Simulation summary

| compound | space group | method | BTE-calculated LTC along the a axis at room temperature using r2SCAN+U [W/m-K] | r2SCAN+U phonon thermal conductivity in the b direction at room temperature from the Boltzmann transport equation [W/m-K] | c-axis lattice thermal conductivity at room temperature from the Boltzmann transport equation with r2SCAN+U [W/m-K] | lattice thermal conductivity along the most conductive direction at room temperature (BTE, r2SCAN+U) [W/m-K] | MFP above which phonons contribute half of κ<sub>L</sub> at room temperature from the Boltzmann transport equation with r²SCAN+U [nm] | orientation-averaged κ<sub>ph</sub> at room temperature with all elements monoisotopic (Boltzmann transport, r2SCAN with a Hubbard U correction) [W/m-K] |
|---|---|---|---|---|---|---|---|---|
| KPb<sub>2</sub>MgZnV<sub>3</sub>O<sub>12</sub> | No. 73 | r²SCAN+U | 1.02 | 0.97 | 0.91 | 1.02 | 1.2 | 0.97 |